{"compound": "Fe10CoPd", "space_group": "C2/m", "system": "-1% uniaxial strain along [010]", "method": "PBEsol+DMFT", "maximum PM-phase persistent d-shell moment [Bohr magnetons]": 2.338, "largest instantaneous d-shell magnetic moment [Bohr magnetons]": 2.639}
{"compound": "monoclinic CuBa2Fe2N3", "space_group": "C2/c", "method": "PBEsol+DMFT", "maximum PM-phase persistent d-shell moment [Bohr magnetons]": 3.183, "largest instantaneous d-shell magnetic moment [Bohr magnetons]": 3.339}
{"compound": "trigonal Co5Ge", "space_group": "P-3m1", "method": "PBEsol+DMFT", "maximum PM-phase persistent d-shell moment [Bohr magnetons]": 1.545, "largest instantaneous d-shell magnetic moment [Bohr magnetons]": 1.848, "quasiparticle mass enhancement 1/Z": 4.665}
{"compound": "monoclinic FeNi2Te4", "space_group": "C2/m", "system": "+1% biaxial strain in the (100) plane, other dimensions held", "method": "PBEsol+DMFT", "maximum PM-phase persistent d-shell moment [Bohr magnetons]": 0.651, "largest instantaneous d-shell magnetic moment [Bohr magnetons]": 1.791, "quasiparticle mass enhancement 1/Z": 1.485}
{"compound": "cubic TiCoPtAl", "space_group": "F-43m", "system": "+1.2% uniaxial strain along [001]", "method": "PBEsol+DMFT", "maximum PM-phase persistent d-shell moment [Bohr magnetons]": 1.121, "largest instantaneous d-shell magnetic moment [Bohr magnetons]": 1.611}
{"compound": "CrVO4", "space_group": "C2/m", "method": "PBEsol+DMFT", "maximum PM-phase persistent d-shell moment [Bohr magnetons]": 2.838, "largest instantaneous d-shell magnetic moment [Bohr magnetons]": 3.014}
{"compound": "monoclinic Ag2Cr2SnS6", "space_group": "C2/m", "system": "C2/m order with 33% unlike pairs", "method": "PBEsol+DMFT", "maximum PM-phase persistent d-shell moment [Bohr magnetons]": 3.138, "largest instantaneous d-shell magnetic moment [Bohr magnetons]": 3.350}
{"compound": "rhombohedral Zr2Mn3Ga", "space_group": "R-3m", "system": "at 5 GPa", "method": "PBEsol+DMFT", "maximum PM-phase persistent d-shell moment [Bohr magnetons]": 0.750, "largest instantaneous d-shell magnetic moment [Bohr magnetons]": 2.162, "quasiparticle mass enhancement 1/Z": 1.700}
{"compound": "orthorhombic lead iron tantalate (Pb2FeTaO6)", "space_group": "Pmm2", "system": "+1% uniaxial strain along [001]", "method": "PBEsol+DMFT", "remark": "not the ground state", "maximum PM-phase persistent d-shell moment [Bohr magnetons]": 4.676, "largest instantaneous d-shell magnetic moment [Bohr magnetons]": 4.706}
{"compound": "tetragonal manganese(II) chloride (MnCl2)", "space_group": "P4/nbm", "method": "PBEsol+DMFT", "maximum PM-phase persistent d-shell moment [Bohr magnetons]": 4.900, "largest instantaneous d-shell magnetic moment [Bohr magnetons]": 4.910}
{"compound": "orthorhombic MnPt4CoNi3", "space_group": "Imm2", "system": "+2% biaxial strain in the (001) plane", "method": "PBEsol+DMFT", "maximum PM-phase persistent d-shell moment [Bohr magnetons]": 3.636, "largest instantaneous d-shell magnetic moment [Bohr magnetons]": 3.792}
{"compound": "monoclinic Fe2As2O7", "space_group": "P21/c", "method": "PBEsol+DMFT", "maximum PM-phase persistent d-shell moment [Bohr magnetons]": 3.842, "largest instantaneous d-shell magnetic moment [Bohr magnetons]": 3.866}